Simulation summary

Calculations on a surface Rh atom (bonded to 9 Rh, and to C of the adsorbate; 0.1 Å above the adsorbate-free surface's top heavy atom; one of 3 alike) beside intact adsorbed CO on bare Rh(111) (coverage 1.01 per nm²) with r2SCAN ΔSCF on r2SCAN+rVV10 geometries yield a core-level Rh 3d5/2 binding energy (from the Fermi level, calibrated to one measured line) of 306.89 eV, a core-level Rh 3d5/2 binding-energy shift (relative to the substrate's own line) of -0.33 eV, an initial-state part of the Rh 3d5/2 shift (relative to the substrate's own line) of -0.46 eV and a final-state (screening) part of the Rh 3d5/2 shift (relative to the substrate's own line) of 0.13 eV.